Task: estimate the transition-state theory on r2SCAN+rVV10 result for HfCl4 adsorbed on a full inhibitor layer of 1-hexene (bound by BuCHCH2 → C6H11* + ½ H2; 3.4 per nm²) on bare W(110) (1.48 nm² cell, gas at 10 Pa) (remark: not checked against measurements; with estimated vibrations).
Answer: log10 of the equilibrium fractional coverage by the intact molecule at 250 °C, ignoring reactions -8.4

Task: estimate the transition-state theory on optB88-vdW//r2SCAN+rVV10 result for tetrakis(dimethylamido)hafnium adsorbed on a full inhibitor layer of HCOOH (bound by HCOOH + NH2* → CHO2* + NH3; 4.3 per nm²), less one molecule per cell, on a-Si₃N₄ slab terminated by NH₂ (4.3 nm⁻²) and NH (4.3 nm⁻²) (surface cell area 1.16 nm², p = 10 Pa) (remark: not checked against measurements; one patch of a glass that a learned potential made; the slab has a lower form; with estimated vibrations).
Answer: log10 of the equilibrium fractional coverage by the intact molecule at 250 °C, ignoring reactions -6.9

Q: What does transition-state theory on HSE06-D3(BJ)//r2SCAN+rVV10 give for tricarbonyl(trimethylenemethane)ruthenium adsorbed on a full inhibitor layer of bis(dimethylamino)dimethylsilane (bound by SiMe2(NMe2)2 + H* → SiC4H12N* + C2H7N; 1.7 per nm²), less one molecule per cell, on a-HfO₂ with a surface OH coverage of 6.7 per nm² (surface cell area 1.19 nm², p = 10 Pa) (remark: not checked against measurements; one patch of a glass that a learned potential made; with estimated vibrations)?
A: The log10 of the equilibrium fractional coverage by the intact molecule at 250 °C, ignoring reactions is -2.9.

Task: estimate the transition-state theory on r2SCAN+rVV10 result for (2,4-dimethylpentadienyl)(ethylcyclopentadienyl)ruthenium adsorbed on a full inhibitor layer of aniline (bound by aniline → C6H6N* + ½ H2; 4.5 per nm²), less one molecule per cell, on TiN(100) (clean surface) (surface cell area 1.78 nm², p = 10 Pa) (remark: not checked against measurements; its electronic state is in doubt; with estimated vibrations).
Answer: log10 of the equilibrium fractional coverage by the intact molecule at 250 °C, ignoring reactions -8.5

Q: What does transition-state theory on HSE06-D3(BJ)//r2SCAN+rVV10 give for SiHCl3 adsorbed on Si0.5Ge0.5(100)-(2×1), with one Cl on each dimer atom (1.22 nm² cell, gas at 10 Pa) (remark: not checked against measurements; one random arrangement of the alloy)?
A: The log10 of the equilibrium fractional coverage by the intact molecule at 250 °C, ignoring reactions is -9.2.

Task: estimate the transition-state theory on optB88-vdW//r2SCAN+rVV10 result for pinacolborane adsorbed on methylated amorphous SiO₂ as a model for SiOCH, with 2.8 Si–CH₃ nm⁻² and 1.4 OH nm⁻² (surface cell area 1.45 nm², p = 10 Pa) (remark: not checked against measurements; one patch of a glass that a learned potential made; the slab may have a lower form).
Answer: log10 of the equilibrium fractional coverage by the intact molecule at 250 °C, ignoring reactions -4.8

Task: estimate the transition-state theory on r2SCAN+rVV10 result for bis(ethylcyclopentadienyl)ruthenium adsorbed on a full inhibitor layer of 1-hexyne (bound by BuCCH → C6H9* + ½ H2; 6.3 per nm²), less one molecule per cell, on clean Ru(0001) (surface cell area 1.57 nm², p = 10 Pa) (remark: not checked against measurements; with estimated vibrations).
Answer: log10 of the equilibrium fractional coverage by the intact molecule at 250 °C, ignoring reactions -9.1

Q: What does transition-state theory on r2SCAN+rVV10 give for H2 adsorbed on a-TiO₂ slab with 4.1 OH per nm² following Mo(CO)₆ → Mo(CO)₅(ads) + CO(g) (surface cell area 1.46 nm², p = 10 Pa) (remark: not checked against measurements; one patch of a glass that a learned potential made)?
A: The log10 of the equilibrium fractional coverage by the intact molecule at 250 °C, ignoring reactions is -7.4.

Task: estimate the transition-state theory on r2SCAN+rVV10 result for MoO2Cl2 adsorbed on a full inhibitor layer of pyridine (bound by pyridine → C5H4N* + H*; 3.8 per nm²) on clean (001) surface of C54-type TiSi₂ (surface cell area 1.57 nm², p = 10 Pa) (remark: not checked against measurements; it binds more strongly between the inhibitors; the adsorbed precursor is ionized, so this holds only at about one per cell; the slab has a lower form; with estimated vibrations).
Answer: log10 of the equilibrium fractional coverage by the intact molecule at 400 °C, ignoring reactions -3.2

Q: What does transition-state theory on rev-vdW-DF2//r2SCAN+rVV10 give for bis(cyclopentadienyl)ruthenium adsorbed on a full inhibitor layer of acetylacetone (enol) (bound by Hacac → C5H7O2* + ½ H2; 2.7 per nm²) on clean Cu(111) (surface cell area 1.48 nm², p = 10 Pa) (remark: not checked against measurements; the inhibitors move aside, over an unknown barrier; with estimated vibrations)?
A: The log10 of the equilibrium fractional coverage by the intact molecule at 250 °C, ignoring reactions is -9.6.

Q: What does transition-state theory on optB88-vdW//r2SCAN+rVV10 give for MoF6 adsorbed on clean Co(0001) (surface cell area 0.84 nm², p = 10 Pa) (remark: not checked against measurements)?
A: The log10 of the equilibrium fractional coverage by the intact molecule at 250 °C, ignoring reactions is 0.0.

Q: What does transition-state theory on r2SCAN+rVV10 give for H2 adsorbed on a full inhibitor layer of hexamethyldisilazane (bound by SiMe3(NHSiMe3) + H* → SiC3H9* + SiC3H11N; 2.7 per nm²) on amorphous Al2O3 with 7.2 OH per nm² (1.11 nm² cell, gas at 10 Pa) (remark: this method missed its lab check on layers' densities and losses; one patch of a glass that a learned potential made; the slab has a lower form)?
A: The log10 of the equilibrium fractional coverage by the intact molecule at 250 °C, ignoring reactions is -8.2.

Q: What does transition-state theory on optB88-vdW//r2SCAN+rVV10 give for dicarbonyl(cyclopentadienyl)(ethyl)ruthenium adsorbed on 2×1-reconstructed Si(100) with both atoms of each dimer terminated by one H apiece (surface cell area 1.18 nm², p = 10 Pa) (remark: not checked against measurements)?
A: The log10 of the equilibrium fractional coverage by the intact molecule at 250 °C, ignoring reactions is -7.8.

Task: estimate the transition-state theory on rev-vdW-DF2//r2SCAN+rVV10 result for MoCl5 adsorbed on a full inhibitor layer of hexafluoroacetylacetone (enol) (bound by Hhfac → C5HO2F6* + ½ H2; 2.6 per nm²) on clean Mo(110) (surface cell area 1.54 nm², p = 10 Pa) (remark: not checked against measurements; the adsorbed precursor has a lower state, perhaps behind a barrier; with estimated vibrations).
Answer: log10 of the equilibrium fractional coverage by the intact molecule at 400 °C, ignoring reactions -10.7

Q: What does transition-state theory on r2SCAN+rVV10 give for bis(ethylcyclopentadienyl)ruthenium adsorbed on a full inhibitor layer of 3-hexyne (bound by hexyne + H* → C6H11*; 3.0 per nm²), less one molecule per cell, on monoclinic ZrO₂(1̄11), hydroxylated (4.5 bridging OH per nm²) (surface cell area 1.33 nm², p = 10 Pa) (remark: not checked against measurements; the reference layer relaxed to a lower form; with estimated vibrations)?
A: The log10 of the equilibrium fractional coverage by the intact molecule at 250 °C, ignoring reactions is -7.5.

Task: estimate the transition-state theory on r2SCAN+rVV10 result for tetrakis(dimethylamido)hafnium adsorbed on a full inhibitor layer of trimethoxy(propyl)silane (bound by Si(nPr)(OMe)3 + H* → SiC5H13O2* + CH4O; 2.0 per nm²), less one molecule per cell, on W native oxide, modeled as a-WO₃ with 4.1 OH/nm² (surface cell area 1.46 nm², p = 10 Pa) (remark: not checked against measurements; one patch of a glass that a learned potential made; with estimated vibrations).
Answer: log10 of the equilibrium fractional coverage by the intact molecule at 250 °C, ignoring reactions -5.7

Task: estimate the transition-state theory on r2SCAN+rVV10 result for MoCl5 adsorbed on a full inhibitor layer of ethanol (bound by EtOH → C2H5O* + ½ H2; 4.2 per nm²) on clean Pt(111) (surface cell area 1.67 nm², p = 10 Pa) (remark: not checked against measurements; the reference layer relaxed to a lower form; with estimated vibrations).
Answer: log10 of the equilibrium fractional coverage by the intact molecule at 400 °C, ignoring reactions -3.5